First-principles data

When an O atom (bonded to 2 In and 1 Ga; 2.95 Å from the defect) at an O vacancy holding one H (charge +1; as H on metal; the missing O was bonded to 2 In, 1 Ga and 1 Zn; nearest metals Ga at 1.7 Å, In at 2.2 Å, In at 2.3 Å, Zn at 2.7 Å and Ga at 3.2 Å) in amorphous InGaZnO_x (In/Ga/Zn molar ratio 3/1/1) is calculated with DFT (r2SCAN) (remark: not checked against measurements; a learned potential made the glass; includes a lasting rearrangement of the glass; without the cell's charged background, about 0.2 eV higher per unit of positive charge; with the core hole its sign may differ), the initial-state O 1s binding energy relative to the average for oxygen in the defect-free film is -0.06 eV and the O 1s binding energy shift in the initial-state approximation, relative to the same atom without the defect is -0.14 eV.
We ran DFT (r2SCAN) on an O atom (bonded to 3 Ga; 3.01 Å from the defect) at interstitial H (charge +1; as a hydroxyl; nearest metals Ga at 2.4 Å, Ga at 2.5 Å, Ga at 2.7 Å, Ga at 3.1 Å and Ga at 3.4 Å) in amorphous GaZnO_x (Ga/Zn = 5/1) (remark: not checked against measurements; a learned potential made the glass; includes a lasting rearrangement of the glass; without the cell's charged background, about 0.2 eV higher per unit of positive charge; with the core hole its sign may differ) and found that its initial-state O 1s binding energy relative to the average for oxygen in the defect-free film is 0.44 eV and its O 1s binding energy shift in the initial-state approximation, relative to the same atom without the defect is 0.25 eV.
When an O atom (bonded to 1 In and 2 Ga; 2.38 Å from the defect) at an O vacancy with one H 2.9 Å away (charge -1; as H on metal; the missing O was bonded to 4 Ga; the metals nearest to the vacant site are Ga at 1.4 Å, Ga at 1.5 Å, Ga at 2.4 Å, Ga at 3.5 Å and Ga at 3.8 Å) in amorphous InGaO_x (In/Ga = 1/5) is calculated with DFT (r2SCAN) (remark: not checked against measurements; a learned potential made the glass; metals trap two of the electrons, and in HSE06 such forms are almost never as stable as charge +1; without the cell's charged background, about 0.2 eV higher per unit of positive charge; with the core hole its sign may differ), the initial-state O 1s binding energy relative to the average for oxygen in the defect-free film is -0.05 eV and the O 1s binding energy shift in the initial-state approximation, relative to the same atom without the defect is 0.24 eV.